DFT results

formula  symmetry  case  functional  remark  result
Zn(C₂H₅)(acac)(ads) → Zn(C₂H₅)(ads) + acac(ads) on Cu(111)  -  acac: acetylacetonate  harmonic transition-state theory on RPBE//rev-vdW-DF2  the reactant is unbound in this method, so this means little  log10 of the forward rate coefficient in s⁻¹ at 200 °C 10.4; log10 of the forward rate coefficient in s⁻¹ at 300 °C 10.9; log10 of the forward rate coefficient in s⁻¹ at 400 °C 11.2
N at the Σ3 (112)[1-10] coherent twin boundary in bcc Mo  -  interstitial, 2.74 solute atoms per nm²  LAK + Landauer transport  the same calculation in r2SCAN missed its lab check on pure metals' clean boundaries  change in specific resistance relative to the clean grain boundary 0.178 fΩ m²; ASR (area-specific resistance) 0.844 fΩ m²; mean electron reflectivity 49.3 %; specific Landauer conductance (per unit area) 0.5845 ×10¹⁵ S/m²
aqueous [Mg(HO₂)(OH)(H₂O)₄] complex  -  octahedral, singlet, ligand bound by 1 O, protonated at O; ligand, in any protonation state: peroxide  B3LYP-D4/C-PCM with 12 explicit outer waters  -  average Mg–O bond distance to the ligand 2.084 Å; mean Mg–O(hydroxo) distance 2.035 Å; mean Mg–O(water) bond distance 2.131 Å; number of H-bonds donated by the solute to the outer waters 7; total number of HBs accepted from the outer solvating waters 5
amorphous Ta2O5 with 4.7 OH per nm²  -  MoCl5 adsorbed on a full inhibitor layer of (dimethylamino)trimethylsilane (bound by SiMe3(NMe2) + H* → SiC3H9* + C2H7N; 3.9 per nm²), less one molecule per cell,, 1.27 nm² cell  optB88-vdW//r2SCAN+rVV10  not checked against measurements; one patch of a glass that a learned potential made; the slab has a lower form  non-dissociative adsorption energy (negative if bound) -0.68 eV
process e⁻ + CoO(OH) → CoO + OH⁻ (dissociative attachment, gas phase)  -  -  r2SCAN-D4//ωB97X-D3(BJ)  not checked against measurements  minimum energy thermochemically required for the reaction at 0 K 2.42 eV
HfO₂/Ge(001) interface  -  mean line of the regular Hf atoms inside the amorphous HfO2 in a stack  HSE06 ΔSCF  one small model of the interface  difference of the Hf 4f binding energy from that of gaseous HfF4 (the solid's counted from the valence band maximum of Ge, and the gas's from the vacuum level) -9.73 eV
amorphous InGaZnO4  -  Ga atom (bonded to 4 O; 2.64 Å from the defect) at interstitial H (charge +1; as a hydroxyl; nearest metals Ga at 2.5 Å, Ga at 2.6 Å, In at 2.6 Å, Ga at 2.9 Å and Zn at 3.1 Å)  LAK on r2SCAN geometries  such values missed their lab check; a learned potential made the glass  ⁷¹Ga C_Q 19.1 MHz
quartz (SiO₂)  P3₂21  (P_Si–N_O) defect complex, charge -1, spin 1/2, about C1 symmetry, nucleus: Si with 4 O at 1.60 to 1.62 Å, 2.99 Å from the atom with the most spin  PBEsol on HSE06 geometries  this charge is never the stable one; the isotropic part lacks core polarization  isotropic hyperfine interaction with the ²⁹Si nucleus 7.60 MHz; silicon-29 dipolar hyperfine coupling constant (A∥ − A_iso)/2 0.59 MHz
single gas-phase pair of neutral In and Os atoms  -  lowest electronic state found, relative to the separate atoms  scalar-relativistic MP2  not checked against measurements; lacks spin-orbit coupling, which matters here  interaction energy at a separation of 2.2 Å -0.590 eV; interaction energy at a separation of 2.4 Å -1.630 eV
aqueous [RuO4]⁻  -  tetrahedral, doublet  B3LYP-D4/C-PCM with no outer waters  -  d(Ru–O_oxo) 1.724 Å
coherent epitaxial Rh film on Cu(100)  -  -  r2SCAN+rVV10  this method missed its lab check on wetting; a stack has a lower form in a 2×2 cell  energy change per atom on transferring metal from its unstrained bulk to monolayer 1 (negative when it wets) 0.45 eV; energy cost per atom of growing monolayer 2 from strain-free bulk metal 0.31 eV; formation energy of the first monolayer per unit area, from the bulk metal and the bare substrate 1.13 J/m^2; first-layer binding energy per atom with respect to isolated gas-phase atoms (positive if bound) 5.34 eV; energy per film atom to move the first monolayer from on top of the substrate to just below its top layer -0.12 eV
CHCHCHC* → CCHCHC* + H* on Ir(211)  -  -  r2SCAN+rVV10//rev-vdW-DF2  not checked against measurements  reaction energy for separately adsorbed reactants and products -0.11 eV
the gas-phase dissociative ionization e⁻ + InMe2(iPr) → InMe2⁺ + iPr + 2 e⁻  -  -  ωB97M-V//ωB97X-D3(BJ)  not checked against measurements  minimum energy thermochemically required for the reaction at 0 K 8.11 eV
monoclinic HfZrO₄  Pc  point defect F_O, polar orthorhombic phase, Hf and Zr in alternate (001) planes, charge 0, spin 1/2, on the O site with 1 Hf and 2 Zr at a mean 2.11 Å, about C1 symmetry, nucleus: Zr with 7 O at 2.07 to 2.22 Å, 3.33 Å from the atom with the most spin  PBEsol on HSE06 geometries  hardly checked against measurements for such a metal; much of the isotropic part may be the PAW potential's error; the isotropic part is numerically unsure by about 3 MHz; the orbital term is left out, and may be large; the isotropic part lacks core polarization  ⁹¹Zr Fermi contact term A_iso 19.2 MHz
α-NbO₂  -  point defect H_O, on the 16f site with 3 Nb neighbours at a mean 2.04 Å  DD-RSH-CAM  -  nearest-neighbour H–Nb distance, charge state +1 1.94 Å; displacement of H from the lattice site in charge state +1 0.14 Å; nearest-neighbour H–Nb distance, charge state 0 1.94 Å; displacement of H from the lattice site in charge state 0 0.15 Å; nearest-neighbour H–Nb distance, charge state -1 1.91 Å; displacement of H from the lattice site in charge state -1 0.16 Å
F_O in amorphous In-Ga oxide (In:Ga = 2:1)  -  at an O site originally bonded to Ga at 1.81 Å, In at 2.14 Å, In at 2.28 Å  DD-PBE0  a learned potential made the glass; not checked against measurements; one site in one model  reaction energy ΔE for V_O (charge 0) + ½F₂ → filled site (charge +1) with EF at the conduction band minimum (negative if favourable) -4.48 eV; reaction energy ΔE for V_O (charge +2) + ½F₂ → filled site (charge +1) with EF at the conduction band minimum (negative if favourable) -4.27 eV
non-crystalline In–Ga–Zn oxide with [In]:[Ga]:[Zn] = 1:4:1  -  O atom (of a hydroxyl; neighbours Ga at 1.92 Å (which has 5 O), Ga at 2.02 Å (4 O); H at 0.969 Å; 0.97 Å from the defect) at interstitial H (charge -1; as a hydroxyl; nearest metals Ga at 2.4 Å, Ga at 2.5 Å, Ga at 2.9 Å, In at 3.1 Å and Ga at 3.3 Å)  DFT-r2SCAN  not checked against measurements; a learned potential made the glass; metals trap two of the electrons, and in HSE06 such forms are almost never as stable as charge +1; without the cell's charged background, about 0.2 eV higher per unit of positive charge; with the core hole its sign may differ  ΔEB(O 1s, initial state) with respect to the pristine-film O average -0.05 eV; initial-state O 1s core-level binding energy shift relative to the same atom in the defect-free structure 0.18 eV
clean RuAl(110) surface  -  surface Ru atom (bonded to 6 Al and 4 Ru, and to Cl of the adsorbate; level with the adsorbate-free surface's top heavy atom) beside intact adsorbed WOCl4, coverage 1.00 per nm²  r2SCAN ΔSCF on r2SCAN+rVV10 geometries  its lab check passed, but had no case like this; its calibration, in a metal, may not carry over; at best metastable, as a reacted form is lower  Fermi-referenced Ru 3d5/2 XPS binding energy calibrated to a single measured peak 278.55 eV
one Cs atom on free-standing monolayer h-BN with a 21.8° tilt boundary of pentagons and heptagons, with B-B bonds  -  -  rev-vdW-DF2 on r2SCAN+rVV10 geometries  the same calculation in r2SCAN+rVV10 missed its lab check  E_sheet + E_free atom − E_sheet+atom at the most stable site 0.69 eV; saddle-point energy for permeation relative to the free atom 8.89 eV; energy at the most stable site relative to an adatom on the pristine sheet -0.39 eV; energy at the through-sheet saddle point with respect to an adatom on the defect-free sheet 9.19 eV
cubic C  Fd-3m  (Hᵢ–Si_C) defect complex, charge -1, C3v symmetry  RPBE at r2SCAN's lattice  -  d(H–Si) at the defect 1.403 Å
a free-standing (010) film of 6 cation layers cut from polar orthorhombic (Pca21) HfO2  -  polar axis c, with 3 H2O taken up on each face per 26 Å² cell  r2SCAN+rVV10  not checked against measurements; some molecules are loosely bound and turn easily; sensitive to the arrangement of H  avg. O bond length (O CN = 4, lower-E_vac side) 2.16 Å; average Bader charge of 4-fold cation-coordinated oxygen at the lower-vacuum-level surface -1.33 e; mean bond length of OH with 1 nearest-neighbour cation at the face of lower vacuum energy 2.02 Å; average Bader charge q(OH) at sites with 1 nearest-neighbour cation on the face of lower vacuum level -0.66 e; average bond length of OH bonded to 2 cations on the surface with the lower vacuum level 2.14 Å; mean QTAIM charge of OH bonded to 2 cations at the surface with the lower vacuum energy level -0.68 e
O_Se in a puckered GeSe single layer without substrate  -  -  rev-vdW-DF2  one charge is never the lowest in HSE06 (negative U); such values missed their lab check  ε(0/-) − Ev 1.56 eV; Ec − ε(0/-) -0.37 eV; defect level ε(0/-1) with respect to the vacuum level -3.16 eV
Pt  Fm-3m  interstitial Cl, most stable site, Cl next to 4 Pt, Cl taken from Cl2 gas  r2SCAN+rVV10 on rescaled r2SCAN geometries  not checked against measurements; run without spin, though r2SCAN would give the crystal moments; the small cell strains the interstitial, raising its energy  solution energy E_sol excluding zero-point energy 5.25 eV; ZPE-corrected solution energy (ZPE from r2SCAN) 5.31 eV
cubic Al₃Sc  Pm-3m  point defect Sᵢ, most stable site, S next to 5 Al, host Al displaced off the lattice sites  DFT-r2SCAN  -  q_Bader(S) -2.11 e; volume of the S atom's Bader basin 23.0 Å^3
amorphous-phase Al₂O₃  -  one H2 molecule, at one cell's bottleneck, in a ring of 6 Al and 6 O atoms, centred 1.62 Å from the nearest atom of the undisturbed glass, closest contact H to Al 1.91 Å  r2SCAN on r2SCAN+rVV10 geometries  not checked against measurements; a learned potential made the glass  percolation barrier for permeation through the glass, measured from the free gas 2.75 eV; diffusion barrier (highest point on the lowest-barrier path through the glass, relative to the lowest-energy site) 2.62 eV
SiH₂F(ads) → SiH₂(ads) + F(ads) on C54-TiSi₂(131) (Si/Ti termination, a < b < c)  -  -  harmonic transition-state theory on r2SCAN+rVV10//rev-vdW-DF2  the same calculation in rev-vdW-DF2 missed its lab check on barriers  log10 of the forward rate coefficient in s⁻¹ at 200 °C 11.9; log10 of the forward rate coefficient in s⁻¹ at 300 °C 12.0; log10 of the forward rate coefficient in s⁻¹ at 400 °C 12.2; log10(k_rev/s⁻¹) at 300 °C, per site at unit coverages 6.5
Mo(CO)₆* on Si-terminated Mo₃Si(110)  -  -  detailed balance with unit sticking on r2SCAN+rVV10//rev-vdW-DF2  the same calculation in rev-vdW-DF2 missed its lab check on binding energies  log10(k_des/s⁻¹) at 200 °C 11.7; log10(k_des/s⁻¹) at 300 °C 12.5; log10(k_des/s⁻¹) at 400 °C 13.0
slip-type basal fault I2 on (0001) in a random hcp Ru₀.₉₁₇Al₀.₀₈₃ alloy  -  without segregation  PBEsol on r2SCAN geometries  the same calculation in r2SCAN missed its lab check  γSF 439 mJ/m²
aqueous conversion of [TiF(OH)4]⁻ (trigonal bipyramidal, singlet) to [TiOF(OH)2]⁻ (tetrahedral, singlet)  -  balanced by liquid water  PBE0-D3(BJ)/SMD//B3LYP-D4 with no outer waters  not checked against measurements  standard free energy change ΔG° at 25 °C -15.4 kJ/mol
adsorbed CH₃CHCH₂ on Al/Rh-terminated RhAl(110)  -  -  r2SCAN+rVV10//rev-vdW-DF2  the same calculation in rev-vdW-DF2 missed its lab check on binding energies  free energy of adsorption with harmonic vibrational contributions at 200 °C and 10 Pa 0.10 eV; free energy of adsorption with harmonic vibrational contributions at 300 °C and 10 Pa 0.35 eV; free energy of adsorption with harmonic vibrational contributions at 400 °C and 10 Pa 0.61 eV
aqueous conversion of [RuO3(OH)2]²⁻ (trigonal bipyramidal, triplet) to [RuO4]²⁻ (tetrahedral, triplet)  -  balanced by liquid water  PBE0-D3(BJ)/SMD//B3LYP-D4 with no outer waters  not checked against measurements  standard free energy change ΔG° at 25 °C 10.6 kJ/mol
diamond cubic Si  Fd-3m  point defect Pt_Si, charge +1, spin 1/2, about C3v symmetry, nucleus: Si with 4 Si at 2.36 Å, 9.81 Å from the atom with the most spin, mean of 3 alike  PBEsol on HSE06 geometries  rough, as it's sensitive to the k-mesh; the isotropic part lacks core polarization  isotropic hyperfine interaction with the ²⁹Si nucleus -2.19 MHz; silicon-29 dipolar hyperfine coupling constant (A∥ − A_iso)/2 -1.24 MHz